Computed values

Task: estimate the DD-PBE0 on HSE06 geometries result for B$_{Si}$-Ti$_{Hf}$ in zircon-type HfSiO$_{4}$ (charge 0, spin 1/2, about Cs symmetry, nucleus: Hf with 8 O at 2.09 to 2.31 Å, 2.31 Å from the atom with the most spin) (remark: a lower, rearranged state exists).
Answer: integrated spin magnetization in the atom's Voronoi volume -0.009 electrons